DFT results

[GGA-PBEsol] CrBi4Te7 (C2/m), -1.6% biaxial strain in the (010) plane: longest Te–X distance (X = first-shell neighbor) = 3.309 Å, strain along the (010) plane normal = 1.497 %